Ti3GaC (titanium gallium carbide) (space group #221) | r²SCAN | wavenumber of the lowest-lying optical phonon at the Brillouin zone centre (negative if imaginary) 163.8 cm⁻¹
B2S3 (space group #36) | LDA | computed min. direct gap 2.003 eV
TiPtS3Se (space group #156), (0001) in-plane biaxial strain of +1.6% | HSE06+D3(BJ) | computed min. direct gap 0.568 eV
KRbCrH5 (space group Pmmm) | HISS (remark: not the ground state) | bulk modulus B0 21 GPa
ZnHfO3 (zinc hafnium oxide) (space group #148) | PBEsol0 | Hill-averaged shear modulus GH 48.57 GPa | Young's modulus E in the Hill approximation 133.8 GPa | second-order elastic constant C11 327.8 GPa | second-order elastic constant C12 178.8 GPa | second-order elastic constant C13 106.6 GPa | second-order elastic constant C33 244.2 GPa
Al6PAs2Sb3 (space group #156) | r²SCAN (remark: without LO-TO splitting) | highest phonon wavenumber at q = 0 (without LO–TO splitting) 432 cm⁻¹
GaBN2 (space group #26) | r²SCAN | computed electronic band gap 4.0 eV
Li4OCl2 (space group #139) | r²SCAN-L | directionally averaged hole effective mass (harmonic mean) 2.038 m_0